Crystal; System; Theory; Remark; Result
polar Pca2₁ phase of HfO2 with 6.25 cat.% Ca and 12.5 cat.% Nb; zero stress, single Hf26Nb4Ca2O64 SQS cell, homogeneous polarization switching with polar and spacer layers interchanged; HSE06 on r²SCAN+rVV10 geometries; another path to the same state is lower; calculated bandgap energy (at the transition state) 4.78 eV
polar orthorhombic (Pca21) HfO2 with Ce on 12.5% of the cation sites; epitaxially strained to the (001) plane of the polar phase at +2% biaxial strain, in its own lowest-energy orientation, single Hf28Ce4O64 SQS; HSE06 on r²SCAN+rVV10 geometries; not checked against measurements; calculated bandgap energy (counting any defect levels) 3.80 eV
polar Pca2₁ phase of HfO2 with 6.25 cat.% Mg and 12.5 cat.% Ta; σ = 0, Hf26Ta4Mg2O64 SQS (one configuration), homogeneous P reversal through P4_2/nmc; HSE06 on r²SCAN+rVV10 geometries; the tetragonal structure is distorted; calculated bandgap energy (at the transition state) 5.20 eV
Pca2₁ Hf0.5Zr0.5O2; epitaxially strained to the (101) plane of the polar phase at -3% biaxial strain, in its own lowest-energy orientation, single Hf16Zr16O64 SQS; r²SCAN+rVV10; not checked against measurements; calculated bandgap energy 4.64 eV
α-In2Se3-type single layer of GaInSSe2 whose five atomic planes run Se, Ga, S, In, Se from the bottom up; polar starting point (bottom metal in tetrahedra, top metal in octahedra), relaxed; HSE06 on r²SCAN+rVV10 geometries; not checked against measurements; calculated bandgap energy 1.28 eV
Mg+Sn co-substituted GaN in the zinc blende structure (cation site fractions: Mg 8.33%, Sn 8.33%); 0 GPa, Ga40Mg4Sn4N48 quasirandom supercell, single configuration; HSE06 on r²SCAN+rVV10 geometries; this method missed its lab check; calculated bandgap energy (counting any defect levels) 2.41 eV
layered hexagonal (held flat) AlN with Mg on 8.33% of the cation sites and Hf on 8.33% of the cation sites; clamped to the wurtzite phase's (0001) plane at -2% biaxial strain, one quasi-random Al40Mg4Hf4N48 cell; LDA; the same calculation in HSE06 missed its lab check; calculated bandgap energy (counting any defect levels) 1.85 eV
calcium and titanium co-doped AlN, hexagonal BN-like polymorph with planarity enforced, 16.7% and 16.7% of cation sites respectively; film constrained in plane to the (0001) net of the wurtzite phase, equibiaxial strain +1%, alloy modeled by one Al32Ca8Ti8N48 SQS; r²SCAN+rVV10; the same calculation in HSE06 missed its lab check; calculated bandgap energy (counting any defect levels) 0.73 eV